DFT results

Within r²SCAN+rVV10, triclinic C20H12N2O2 [#2] is found to have a nearest neighbours (H–N) of 1.02 Å, a nearest neighbours (C–H) of 1.08 Å, a nearest neighbours (C–O) of 1.25 Å, a nearest neighbours (C–N) of 1.36 Å and a nearest neighbours (C–C) of 1.37 Å. Within r2SCAN meta-GGA, monoclinic AsBrEuO2 [#11] is found to have an energy above hull of 78 meV/atom, a cohesive energy of 4.43 eV/atom and a density of 5.45 g/cm³.